According to r²SCAN+rVV10, the reaction Ti-O + HF → Ti-F + H-O of one molecule with one Ti-O bond in amorphous SrTiO₃ network (at one 1.8 Å bond picked for a low transition state, with the attacked Ti bonded to 5 O, and the leaving O to 1 Ti and 3 Sr at angles of 100°, 100° and 106° to the bond, before the molecule comes) (remark: a learned potential made the glass) has a Bader charge of the attacked Ti of 2.22 e and a Bader charge of the leaving O of -1.27 e.